Relaxed structures from a DFT study of Al on Cd's site at the Cd core of the Frank partial of interstitial type in CdTe (F-43m)

They can include metastable forms and reference structures, such as a clean host or a free molecule. Learned potentials proposed many of the starting structures, and made any amorphous part.

The defect in the dipole's cell (AlCd311Te312, charge -1), relaxed in r2SCAN:
624
Lattice="24.1519 -24.6526 0.0031 23.9229 24.6526 -0.1369 0 0 18.5481" pbc="T T T"
Cd 41.668 2.243 -0.068
Te 25.312 3.317 -0.054
Te 33.542 3.32 -0.069
Cd 28.026 4.237 -0.055
Cd 35.853 5.041 -0.055
Te 19.852 7.14 -0.057
Te 28.053 7.094 -0.092
Cd 22.57 8.011 -0.073
Te 22.669 10.869 -0.091
Cd 25.362 11.793 -0.104
Cd 17.393 12.156 -0.063
Te 17.38 15 -0.088
Cd 25.501 -22.215 0.006
Te 27.931 -15.602 -0.031
Cd 30.63 -14.753 -0.022
Te 30.634 -11.927 -0.038
Cd 25.308 -10.848 -0.034
Te 17.358 -8.408 -0.023
Te 33.37 -8.45 -0.046
Cd 12.056 -8.132 0.026
Te 25.34 -8.006 -0.039
Cd 36.15 -7.925 -0.019
Cd 19.935 -7.16 -0.034
Cd 28.045 -7.11 -0.037
Cd 6.782 -5.083 0.029
Te 36.117 -5.021 0.024
Te 19.962 -4.303 -0.037
Te 28.101 -4.256 -0.036
Cd 30.839 -3.429 -0.028
Cd 22.632 -3.3 -0.038
Te 6.72 -2.265 0.027
Cd 4.062 -1.37 0.006
Te 30.842 -0.54 0.004
Te 22.613 -0.445 -0.045
Cd 17.04 0.338 -0.037
Cd 33.552 0.36 -0.017
Cd 25.328 0.465 -0.033
Te 3.977 1.45 0.021
Te 16.998 3.328 0.019
Cd 19.718 4.254 -0.036
Te 9.027 5.274 -0.035
Te 11.84 8.524 0.024
Cd 14.674 8.736 -0.011
Te 14.617 11.628 -0.042
Te 12.205 -5.31 0.055
Cd 11.804 5.759 0.389
Cd 37.733 1.966 1.08
Cd 40.509 -1.386 2.015
Te 43.112 -2.357 2.123
Cd 13.592 -0.985 2.06
Cd 39.95 5.742 2.144
Cd 24.092 23.223 2.132
Te 40.233 -5.782 2.182
Cd 42.993 -5.172 2.177
Te 16.007 -4.676 2.228
Te 40.324 1.388 2.215
Te 8.168 1.598 2.18
Cd 5.46 2.415 2.249
Cd 45.5 2.407 2.15
Cd 32.129 4.286 2.247
Te 37.39 4.488 2.243
Te 23.985 7.085 2.229
Te 32.108 7.184 2.207
Cd 26.68 8.025 2.227
Cd 34.566 8.674 2.152
Te 26.74 10.876 2.209
Te 34.697 11.515 2.175
Cd 21.352 11.859 2.23
Cd 29.403 11.902 2.198
Te 21.399 14.707 2.196
Te 29.468 14.754 2.187
Cd 24.092 15.598 2.194
Cd 16.076 16.04 2.217
Cd 32.058 15.97 2.183
Te 24.095 18.435 2.169
Cd 26.751 19.422 2.172
Te 24.189 -23.26 2.265
Te 21.386 -19.438 2.296
Te 29.195 -19.432 2.282
Cd 24.02 -18.414 2.291
Te 16.018 -16.096 2.304
Te 31.929 -15.72 2.281
Te 23.968 -15.59 2.29
Cd 18.611 -14.907 2.294
Cd 26.636 -14.63 2.289
Te 34.681 -12.278 2.282
Te 18.658 -12.077 2.293
Cd 13.302 -11.774 2.314
Te 26.638 -11.798 2.285
Cd 21.27 -10.925 2.287
Cd 29.349 -10.938 2.291
Te 37.426 -9.035 2.288
Te 13.45 -8.943 2.332
Te 21.311 -8.08 2.282
Te 29.365 -8.095 2.284
Cd 15.95 -7.527 2.271
Cd 32.117 -7.37 2.286
Cd 23.98 -7.077 2.282
Te 8.247 -5.856 2.31
Te 32.141 -4.49 2.29
Te 24.024 -4.228 2.275
Cd 18.558 -3.385 2.283
Cd 26.728 -3.313 2.283
Te 2.804 -2.397 2.313
Cd 8.065 -1.199 2.253
Te 34.899 -0.861 2.332
Te 18.504 -0.508 2.279
Te 26.742 -0.457 2.286
Cd 29.459 0.442 2.322
Cd 21.196 0.484 2.271
Te 21.169 3.345 2.275
Te 29.436 3.305 2.266
Te 12.821 3.977 2.263
Cd 23.896 4.231 2.266
Cd 15.588 4.559 2.288
Cd 7.695 6.121 2.305
Te 15.806 7.482 2.303
Cd 18.552 8.187 2.277
Te 18.631 11.061 2.255
Cd 13.349 12.73 2.291
Cd 10.815 -4.542 2.392
Cd 34.912 -3.805 2.363
Cd 10.546 9.557 2.35
Te 10.863 -1.713 2.605
Cd 37.041 0.032 4.035
Te 39.022 -2.056 4.314
Cd 25.473 -22.232 4.546
Cd 38.887 -4.851 4.511
Cd 44.382 -1.417 4.46
Te 3.955 1.45 4.47
Te 44.27 1.388 4.462
Te 41.378 5.062 4.478
Cd 11.817 5.444 4.459
Te 35.969 7.903 4.472
Cd 22.622 8.022 4.548
Cd 30.725 8.111 4.528
Te 11.809 8.378 4.545
Cd 38.503 9.258 4.488
Te 22.696 10.884 4.54
Te 30.77 10.981 4.516
Cd 25.383 11.806 4.527
Cd 33.305 12.316 4.497
Te 25.43 14.652 4.509
Te 17.364 15.017 4.533
Cd 28.093 15.646 4.501
Cd 20.11 15.697 4.52
Te 20.128 18.525 4.494
Te 28.09 18.483 4.482
Cd 22.812 19.417 4.492
Te 22.85 22.248 4.468
Te 25.292 -19.408 4.602
Cd 20.069 -18.524 4.62
Cd 27.942 -18.437 4.608
Te 20.006 -15.714 4.616
Te 27.932 -15.615 4.599
Cd 30.642 -14.79 4.618
Cd 22.641 -14.653 4.611
Te 14.705 -12.557 4.626
Te 30.627 -11.956 4.605
Te 22.634 -11.821 4.609
Cd 33.397 -11.344 4.647
Cd 17.253 -11.242 4.601
Cd 25.309 -10.848 4.606
Te 9.511 -9.503 4.641
Te 33.345 -8.483 4.611
Te 17.348 -8.398 4.581
Te 25.338 -8.006 4.602
Cd 36.125 -7.966 4.614
Cd 19.932 -7.17 4.601
Cd 28.044 -7.11 4.605
Cd 6.787 -5.081 4.59
Te 19.972 -4.312 4.585
Te 28.096 -4.256 4.605
Cd 14.685 -3.882 4.612
Cd 30.834 -3.431 4.607
Cd 22.639 -3.298 4.591
Te 6.797 -2.262 4.559
Cd 4.134 -1.363 4.601
Te 14.577 -1.032 4.633
Te 30.852 -0.54 4.643
Te 22.627 -0.444 4.582
Cd 17.095 0.445 4.602
Cd 33.568 0.361 4.611
Cd 25.338 0.468 4.604
Cd 41.623 2.27 4.576
Te 25.314 3.321 4.588
Te 33.538 3.321 4.571
Te 17 3.376 4.568
Cd 28.029 4.239 4.584
Cd 19.726 4.28 4.589
Cd 35.842 5.056 4.584
Te 8.986 5.178 4.593
Te 28.054 7.095 4.55
Te 19.917 7.164 4.57
Te 14.595 11.606 4.598
Cd 17.36 12.168 4.561
Cd 12.053 -8.167 4.653
Te 12.186 -5.347 4.711
Te 36.067 -5.073 4.652
Cd 14.625 8.688 4.684
Cd 9.141 2.376 4.759
Cd 11.577 -0.874 5.222
Te 11.8 1.917 5.646
Cd 37.692 2.002 5.702
Cd 40.452 -1.399 6.662
Te 40.22 -5.815 6.82
Cd 42.972 -5.162 6.812
Te 43.077 -2.35 6.762
Te 7.541 1.349 6.8
Cd 45.538 2.387 6.768
Cd 39.951 5.768 6.796
Te 32.109 7.182 6.849
Cd 34.564 8.678 6.793
Te 34.695 11.516 6.817
Cd 29.394 11.881 6.837
Te 29.433 14.728 6.827
Te 21.442 14.764 6.842
Cd 24.135 15.637 6.831
Cd 32.017 15.928 6.82
Te 24.13 18.467 6.809
Cd 26.791 19.445 6.807
Cd 24.148 23.248 6.769
Te 24.253 -23.234 6.897
Te 21.387 -19.453 6.931
Te 29.217 -19.386 6.923
Cd 24.014 -18.423 6.92
Te 31.964 -15.727 6.918
Te 23.971 -15.598 6.924
Cd 18.606 -14.888 6.93
Cd 26.643 -14.645 6.922
Te 34.685 -12.452 6.922
Te 18.646 -12.058 6.927
Cd 13.306 -11.79 6.948
Te 26.634 -11.81 6.921
Cd 29.345 -10.953 6.926
Cd 21.264 -10.919 6.927
Te 37.406 -9.062 6.925
Te 21.305 -8.073 6.923
Te 29.359 -8.106 6.921
Cd 15.972 -7.602 6.921
Cd 32.108 -7.365 6.927
Cd 23.976 -7.071 6.919
Te 8.117 -5.913 6.943
Te 16.094 -4.758 6.894
Te 32.129 -4.491 6.93
Te 24.017 -4.221 6.917
Cd 18.597 -3.366 6.903
Cd 26.723 -3.309 6.924
Te 2.862 -2.373 6.919
Cd 8.062 -1.425 6.946
Te 18.546 -0.496 6.896
Te 26.745 -0.453 6.93
Cd 21.223 0.491 6.897
Te 40.286 1.384 6.859
Cd 4.989 2.464 6.878
Te 29.435 3.303 6.908
Te 21.165 3.351 6.905
Cd 23.889 4.241 6.903
Cd 32.126 4.284 6.887
Te 37.387 4.522 6.883
Cd 15.787 4.594 6.898
Te 13.169 5.485 6.887
Cd 7.774 6.122 6.94
Te 23.98 7.093 6.883
Te 16.072 7.659 6.918
Cd 26.675 8.02 6.871
Cd 18.752 8.373 6.898
Te 26.73 10.87 6.852
Te 18.71 11.217 6.883
Cd 21.439 11.932 6.865
Cd 13.32 12.709 6.921
Cd 16.059 16.008 6.857
Te 16.013 -16.073 6.952
Te 13.449 -8.962 6.968
Cd 10.666 -4.637 6.99
Cd 34.907 -3.836 6.986
Te 34.893 -0.889 6.972
Cd 29.469 0.438 6.963
Cd 10.666 9.312 6.999
Te 10.689 -1.948 7.584
Te 11.648 1.688 8.402
Cd 37.073 0.004 8.61
Te 14.581 -0.964 8.778
Te 39.032 -2.064 9.033
Cd 8.96 2.342 8.966
Cd 38.884 -4.864 9.133
Cd 14.677 -3.787 9.145
Cd 44.406 -1.414 9.058
Te 44.268 1.39 9.082
Cd 11.853 4.531 9.101
Te 41.384 5.054 9.117
Te 35.965 7.921 9.119
Cd 14.514 8.634 9.13
Cd 38.499 9.275 9.139
Cd 33.306 12.32 9.141
Te 20.125 18.525 9.126
Te 28.071 18.471 9.139
Cd 22.81 19.421 9.122
Te 22.875 22.253 9.092
Te 25.283 -19.402 9.244
Cd 20.071 -18.522 9.247
Cd 27.933 -18.434 9.238
Te 20.005 -15.712 9.246
Te 27.936 -15.612 9.242
Cd 30.653 -14.802 9.234
Cd 22.642 -14.657 9.24
Te 30.633 -11.965 9.237
Te 22.635 -11.824 9.241
Cd 33.41 -11.371 9.219
Cd 25.309 -10.848 9.237
Te 33.346 -8.503 9.234
Te 25.339 -8.005 9.236
Cd 36.122 -7.977 9.249
Cd 19.93 -7.155 9.242
Cd 28.044 -7.108 9.237
Te 19.96 -4.298 9.24
Te 28.101 -4.253 9.241
Cd 30.839 -3.426 9.249
Cd 22.63 -3.294 9.237
Te 22.612 -0.439 9.232
Cd 17.049 0.361 9.222
Cd 33.595 0.365 9.249
Cd 25.327 0.469 9.243
Cd 41.61 2.255 9.19
Te 17.001 3.349 9.224
Te 25.307 3.322 9.226
Te 33.545 3.324 9.211
Cd 28.023 4.239 9.224
Cd 19.71 4.276 9.216
Cd 35.838 5.078 9.222
Te 9.029 5.151 9.231
Te 28.054 7.095 9.193
Te 19.919 7.16 9.22
Cd 22.622 8.02 9.219
Cd 30.725 8.111 9.169
Te 22.693 10.881 9.19
Te 30.771 10.981 9.157
Te 14.572 11.568 9.223
Cd 25.38 11.801 9.176
Cd 17.331 12.151 9.199
Te 25.421 14.647 9.156
Te 17.354 15.006 9.182
Cd 28.083 15.636 9.151
Cd 20.099 15.694 9.159
Cd 25.432 -22.226 9.258
Te 14.695 -12.542 9.282
Cd 17.254 -11.253 9.256
Te 9.517 -9.501 9.271
Te 17.356 -8.411 9.251
Cd 12.069 -8.173 9.299
Te 12.22 -5.363 9.291
Cd 6.77 -5.104 9.289
Te 36.066 -5.083 9.286
Te 6.684 -2.294 9.282
Cd 4.039 -1.374 9.287
Te 30.874 -0.535 9.286
Te 3.901 1.442 9.263
Te 11.761 8.142 9.29
Cd 37.657 2.023 10.239
Cd 40.529 -1.358 11.304
Cd 13.617 -0.979 11.294
Cd 42.982 -5.17 11.444
Te 43.12 -2.354 11.383
Cd 45.502 2.404 11.392
Cd 39.95 5.755 11.427
Cd 34.564 8.68 11.447
Cd 10.625 9.456 11.447
Cd 29.352 -10.94 11.546
Cd 15.949 -7.546 11.549
Cd 32.121 -7.37 11.55
Te 40.223 -5.786 11.466
Te 16.012 -4.698 11.506
Cd 8.019 -1.275 11.524
Cd 21.189 0.49 11.545
Te 40.248 1.402 11.492
Te 7.918 1.514 11.471
Cd 5.268 2.434 11.529
Te 21.15 3.349 11.544
Te 29.438 3.308 11.544
Cd 23.881 4.23 11.544
Cd 32.131 4.285 11.527
Te 37.389 4.504 11.512
Cd 15.661 4.574 11.502
Cd 7.744 6.121 11.513
Te 23.984 7.084 11.539
Te 32.109 7.184 11.49
Te 15.812 7.488 11.501
Cd 26.679 8.023 11.515
Cd 18.548 8.195 11.506
Te 26.74 10.874 11.493
Te 18.627 11.067 11.505
Te 34.694 11.521 11.465
Cd 21.347 11.864 11.497
Cd 29.403 11.9 11.475
Cd 13.337 12.712 11.528
Te 21.394 14.711 11.485
Te 29.466 14.752 11.463
Cd 24.088 15.602 11.469
Cd 16.065 16.033 11.495
Cd 32.055 15.97 11.452
Te 24.093 18.44 11.45
Cd 26.753 19.422 11.454
Cd 24.086 23.225 11.451
Te 24.193 -23.256 11.568
Te 21.387 -19.44 11.566
Te 29.215 -19.405 11.552
Cd 24.019 -18.413 11.562
Te 16.018 -16.085 11.59
Te 31.959 -15.723 11.557
Te 23.969 -15.589 11.561
Cd 18.613 -14.902 11.569
Cd 26.639 -14.631 11.552
Te 34.684 -12.358 11.567
Te 18.657 -12.072 11.571
Cd 13.297 -11.766 11.604
Te 26.64 -11.798 11.557
Cd 21.269 -10.922 11.56
Te 37.418 -9.052 11.564
Te 13.438 -8.935 11.636
Te 21.309 -8.077 11.557
Te 29.367 -8.095 11.555
Cd 23.978 -7.074 11.555
Te 8.233 -5.857 11.582
Cd 10.817 -4.574 11.597
Te 32.148 -4.489 11.566
Te 24.024 -4.225 11.551
Cd 34.923 -3.823 11.614
Cd 18.551 -3.379 11.558
Cd 26.728 -3.309 11.559
Te 2.801 -2.396 11.612
Te 34.95 -0.873 11.631
Te 18.497 -0.5 11.553
Te 26.746 -0.454 11.56
Cd 29.465 0.444 11.589
Te 12.924 3.967 11.64
Te 10.845 -1.738 11.732
Cd 37.112 0.021 13.282
Cd 44.352 -1.392 13.706
Te 44.301 1.406 13.74
Cd 11.785 5.529 13.654
Cd 30.634 -14.763 13.841
Cd 38.939 -4.849 13.809
Te 39.196 -2.022 13.801
Te 3.954 1.439 13.832
Cd 41.652 2.254 13.768
Te 33.551 3.318 13.848
Te 41.382 5.041 13.758
Te 19.851 7.142 13.842
Te 28.053 7.095 13.835
Te 35.975 7.894 13.759
Cd 22.568 8.011 13.838
Cd 30.723 8.116 13.807
Te 11.83 8.358 13.848
Cd 14.642 8.696 13.817
Cd 38.497 9.271 13.768
Te 22.67 10.87 13.815
Te 30.77 10.987 13.796
Cd 25.362 11.795 13.804
Cd 17.365 12.138 13.821
Cd 33.301 12.335 13.781
Te 25.424 14.642 13.782
Te 17.365 14.987 13.803
Cd 28.088 15.64 13.778
Cd 20.101 15.71 13.806
Te 20.114 18.547 13.782
Te 28.099 18.479 13.762
Cd 22.812 19.41 13.774
Te 22.81 22.246 13.778
Cd 25.479 -22.225 13.85
Te 25.3 -19.401 13.875
Cd 20.072 -18.532 13.889
Cd 27.948 -18.425 13.865
Te 20.007 -15.721 13.888
Te 27.931 -15.603 13.873
Cd 22.642 -14.656 13.881
Te 14.704 -12.547 13.914
Te 30.635 -11.934 13.873
Te 22.635 -11.823 13.88
Cd 33.406 -11.326 13.884
Cd 17.255 -11.237 13.882
Cd 25.309 -10.847 13.874
Te 9.508 -9.482 13.921
Te 33.369 -8.462 13.877
Te 17.346 -8.394 13.869
Cd 12.034 -8.107 13.941
Te 25.341 -8.004 13.874
Cd 36.149 -7.935 13.881
Cd 19.931 -7.169 13.876
Cd 28.046 -7.107 13.872
Cd 6.799 -5.089 13.884
Te 36.119 -5.031 13.921
Te 19.967 -4.311 13.86
Te 28.103 -4.253 13.878
Cd 14.679 -3.907 13.876
Cd 30.841 -3.425 13.879
Cd 22.635 -3.298 13.865
Te 6.806 -2.266 13.883
Cd 4.135 -1.378 13.895
Te 14.567 -1.059 13.886
Te 30.859 -0.536 13.911
Te 22.619 -0.443 13.856
Cd 17.087 0.431 13.879
Cd 33.576 0.357 13.884
Cd 25.332 0.467 13.874
Cd 9.001 2.387 13.903
Te 25.308 3.319 13.862
Te 16.974 3.369 13.863
Cd 28.023 4.238 13.858
Cd 19.713 4.255 13.869
Cd 35.861 5.045 13.866
Te 8.977 5.188 13.87
Te 14.592 11.592 13.859
Te 12.133 -5.279 14
Te 11.746 1.808 14.301
Cd 11.541 -1.039 14.354
Cd 37.709 1.982 14.97
Te 42.946 -2.279 16.034
Al 40.493 -1.318 15.98
Cd 45.581 2.408 16.044
Te 40.224 -5.873 16.104
Cd 42.936 -5.153 16.085
Te 40.373 1.282 16.11
Cd 39.966 5.787 16.064
Te 32.111 7.184 16.122
Cd 26.656 8.021 16.145
Cd 34.565 8.681 16.073
Te 26.724 10.871 16.125
Te 34.698 11.521 16.093
Cd 21.353 11.853 16.135
Cd 29.389 11.894 16.111
Te 21.409 14.702 16.111
Te 29.448 14.746 16.101
Cd 24.104 15.594 16.103
Cd 16.064 15.943 16.133
Cd 32.031 15.971 16.101
Te 24.127 18.433 16.08
Cd 26.788 19.424 16.086
Cd 24.153 23.255 16.05
Te 24.284 -23.229 16.205
Te 21.399 -19.443 16.204
Te 29.21 -19.386 16.197
Cd 24.029 -18.416 16.194
Te 16.019 -16.066 16.224
Te 31.911 -15.697 16.188
Te 23.972 -15.592 16.198
Cd 18.618 -14.888 16.204
Cd 26.64 -14.633 16.194
Te 34.686 -12.41 16.188
Te 18.653 -12.059 16.203
Cd 13.299 -11.759 16.225
Te 26.636 -11.8 16.194
Cd 21.27 -10.92 16.2
Cd 29.341 -10.935 16.189
Te 37.405 -9.06 16.201
Te 13.436 -8.927 16.245
Te 21.309 -8.075 16.195
Te 29.368 -8.091 16.192
Cd 15.969 -7.585 16.206
Cd 32.116 -7.347 16.187
Cd 23.979 -7.072 16.191
Te 8.163 -5.857 16.237
Te 16.074 -4.739 16.185
Te 32.152 -4.474 16.2
Te 24.017 -4.223 16.188
Cd 18.592 -3.375 16.179
Cd 26.724 -3.312 16.195
Te 2.857 -2.389 16.209
Cd 8.071 -1.392 16.244
Te 18.53 -0.503 16.179
Te 26.74 -0.457 16.197
Cd 29.46 0.44 16.224
Cd 21.213 0.481 16.174
Te 7.691 1.419 16.167
Cd 5.088 2.456 16.195
Te 21.155 3.342 16.187
Te 29.436 3.304 16.177
Cd 23.883 4.232 16.178
Cd 32.127 4.285 16.157
Cd 15.857 4.534 16.247
Te 37.428 4.486 16.158
Cd 7.733 6.16 16.18
Te 23.956 7.086 16.157
Te 15.803 7.494 16.183
Cd 18.568 8.201 16.165
Cd 10.561 9.376 16.172
Te 18.626 11.069 16.152
Cd 13.33 12.706 16.182
Cd 10.694 -4.519 16.335
Cd 34.931 -3.818 16.26
Te 34.883 -0.869 16.254
Te 12.943 4.746 16.42
Te 10.746 -1.763 16.863
Te 12.008 2.171 17.037
Cd 37.046 0.096 17.86
Te 39.135 -2.019 18.113
Te 14.531 -0.909 18.079
Cd 9.224 2.519 18.21
Te 44.313 1.397 18.35
Te 22.835 22.245 18.338
Cd 38.935 -4.846 18.396
Cd 14.661 -3.743 18.429
Cd 44.374 -1.401 18.365
Te 41.385 5.028 18.375
Te 35.975 7.891 18.382
Cd 30.722 8.115 18.437
Cd 38.495 9.272 18.409
Te 30.77 10.986 18.426
Cd 33.303 12.33 18.41
Te 25.42 14.639 18.427
Cd 28.084 15.636 18.422
Cd 20.117 15.715 18.42
Te 20.124 18.55 18.381
Te 28.089 18.474 18.414
Cd 22.822 19.411 18.389
Te 25.294 -19.395 18.519
Cd 20.071 -18.533 18.523
Cd 27.942 -18.423 18.52
Te 20.005 -15.722 18.521
Cd 22.64 -14.66 18.518
Te 14.699 -12.545 18.541
Te 22.636 -11.827 18.516
Cd 17.256 -11.251 18.529
Cd 33.403 -11.311 18.483
Te 9.518 -9.488 18.545
